monoclinic B12H12Na2 by r2SCAN meta-GGA => average electron effective mass 0.56 m₀
C2LiN4Y (space group Pbcn) by r2SCAN meta-GGA => bandgap pressure coefficient αP -184 meV/GPa, theoretical band gap volume deformation potential 5.61 eV, theoretical aV (lowest direct gap) 4.21 eV, bulk modulus −V(∂P/∂V) 30.5 GPa
MgO8S2Tl (space group R-3) by r2SCAN meta-GGA => theoretical smallest valence-to-conduction band separation at the same k-point 0.29 eV, bandgap calculated with spin–orbit coupling (SOC) 0.14 eV
CuLaMgTe3 (space group P21/m) by HSE06 hybrid DFT => theoretical smallest valence-to-conduction band separation at the same k-point 1.13 eV, bandgap calculated with spin–orbit coupling (SOC) 0.83 eV, theoretical SOC-corrected minimum direct gap 1.08 eV
AmGaO6Te (space group P-31c) by r2SCAN meta-GGA => effective density of states in the valence band at room temperature 9.2e+20 per cm³, energy separation to the next valence band of the same spin 0.00 eV, magnitude of the VBM offset between spin channels 2.13 eV
FRaSe (space group C2/m) by r²SCAN+rVV10 shifted to the HSE06 gap => absorption threshold for vertical transitions at α = 1 μm⁻¹ 2.97 eV, theoretical absorption edge offset above Eg 0.21 eV, absorption threshold for vertical transitions at α = 10 μm⁻¹ 3.50 eV, α_dir(589 nm) 0.00 per μm, η_max of an ideal 0.5 μm thick solar cell (direct transitions only) 4.4 %
Ag2CeO6Te (space group R-3) by r2SCAN meta-GGA => mh* (ab plane) 3.1 m₀, mh* along c 4.7 m₀
In2MgSn (space group P4/mmm) by r2SCAN meta-GGA => atomic volume 25 Å^3/atom
La2SbSe5 (space group Pbam) by r²SCAN+rVV10 => plasma frequency 2.00 eV, RMS Fermi velocity 3.80 ×10⁵ m/s, electrical resistivity times electron MFP 54.1 ×10⁻¹⁶ Ω m², smallest intraband plasma frequency 1.14 eV, largest principal plasma frequency 2.68 eV, figure of merit ρλ along the optimal transport axis 28.1 ×10⁻¹⁶ Ω m²
Rb3ReH8 (space group I-42m) by r2SCAN meta-GGA => occupation n_4p per Rb atom 6.0, centroid of the occupied Rb 4p PDOS (E_VBM = 0) -12.10 eV, occupation n_5d per Re atom 6.3, centroid of the occupied Re 5d PDOS (E_VBM = 0) -2.71 eV, occupation n_1s per H atom 1.3, centroid of the occupied H 1s PDOS (E_VBM = 0) -3.65 eV
PdPtSc (space group Cmcm) by r2SCAN meta-GGA => CIE 1976 lightness 77, CIELAB red-green coordinate a* -2, colour coordinate b* -1, metric chroma C*ab 3
Co5NiPt6 (space group Immm) by r2SCAN meta-GGA => plasma frequency 6.00 eV, RMS Fermi velocity 5.01 ×10⁵ m/s, electrical resistivity times electron MFP 9.40 ×10⁻¹⁶ Ω m², smallest intraband plasma frequency 5.34 eV, largest principal plasma frequency 6.33 eV, figure of merit ρλ along the optimal transport axis 8.27 ×10⁻¹⁶ Ω m²
NaCmPo2 (space group R-3m) by HSE06 hybrid DFT => theoretical band-gap energy 1.6 eV
HoCdRhO4 (space group Imma) by r2SCAN meta-GGA (remark: 4f levels left out) => distance to the convex hull 91 meV per atom, density 7.85 g/cm³
Mg2Au2Ga3 (space group C2/m) by r2SCAN meta-GGA => stiffness coefficient c11 131 GPa, stiffness coefficient c12 56.0 GPa, stiffness coefficient c13 64.1 GPa, stiffness coefficient c22 144 GPa, stiffness coefficient c23 74.0 GPa, stiffness coefficient c33 94.8 GPa
MnPt2Zn (space group I4/mmm) by r2SCAN meta-GGA => bulk elastic modulus 187 GPa